DFT results

α-cristobalite SiO2(101) with 4.9 single silanols per nm², etch step (*O)3SnF + HF(g) → (*O)2SnF2···*OH (HF adding across the Sn-O back bond; Sn in place of the reacting Si atom), 1.63 nm² cell | transition-state theory on HSE06-D3(BJ)//r²SCAN+rVV10 with a ωB97M-V cluster correction (remark: r2SCAN+rVV10 missed its lab check on barriers; a lower adsorbed state, with the proton already passed, may exist) | log10 of the forward rate constant (s⁻¹) at 25 °C, starting from the adsorbed reactant 8.3 | log10 of the forward rate constant (s⁻¹) at 250 °C, starting from the adsorbed reactant 10.4 | log10 of the forward rate constant (s⁻¹) at 600 °C, starting from the adsorbed reactant 11.5